Calculated properties

HSE06 predicts that a neutral Zr vacancy (4-fold site) in Zr3PbO8 (space group I-42m) (24-atom cell, from the pure elements) has a defect formation enthalpy ΔHf of 16.84 eV.
optB86b-vdW gives a neutral Zr interstitial in HfZr2TaSe8 (space group C2/m) (24-atom cell, from the pure elements) (remark: doubtful: it includes the strain energy of another functional's geometry) a defect formation enthalpy ΔHf of -1.73 eV.
HSE06 predicts that a neutral Sb-on-Ag antisite in Fr3K2AgSb2 (space group R-3m) (32-atom cell, from the pure elements) (remark: doubtful: it includes the strain energy of another functional's geometry) has a defect formation enthalpy ΔHf of 1.03 eV.
vdW-DF2 predicts that neutral C in an interstitial position in BiCu7O12 (space group No. 204) (40-atom supercell, elemental reference states) (remark: doubtful: it includes the strain energy of another functional's geometry) has a defect formation enthalpy ΔHf of 1.40 eV.
HSE06 predicts that a neutral Cu vacancy (site 4 of 5) in Cu14ZnIn (space group P4/mmm) (32-atom cell, from the pure elements) (remark: doubtful: it includes the strain energy of another functional's geometry) has a defect formation enthalpy ΔHf of 1.15 eV.
r²SCAN+SOC predicts that a neutral Ir-site vacancy (next to 12 Ir) in PtIr7 (space group No. 225) (32-atom host supercell, Ir-rich regime) has a defect formation enthalpy ΔHf of 1.85 eV.
HSE06 gives a neutral O interstitial in In2AlP2As (space group Cm) (36-atom cell, from the pure elements) a defect formation enthalpy ΔHf of -2.20 eV.
LDA gives neutral antisite Cu on the Pt sublattice (next to 8 Al and 2 Ir) in Al8CuPt2Ir (space group No. 21) (36-atom supercell, elemental reference states) (remark: doubtful: it includes the strain energy of another functional's geometry) a defect formation enthalpy ΔHf of 1.29 eV.